Computed values

We ran r2SCAN on a Zn atom (bonded to 5 O; 3.78 Å from the defect) at an O vacancy holding two H (charge 0; as two H on metals; the missing O was bonded to 2 In and 1 Ga; nearest metals In at 2.0 Å, Ga at 2.0 Å, In at 2.9 Å, Ga at 3.6 Å and Ga at 3.9 Å) in non-crystalline InGaZnO₄ (remark: such values missed their lab check; a learned potential made the glass; includes a lasting rearrangement of the glass) and found that its quadrupole coupling C_Q of ⁶⁷Zn is 18.5 MHz and its field-gradient asymmetry η is 0.40.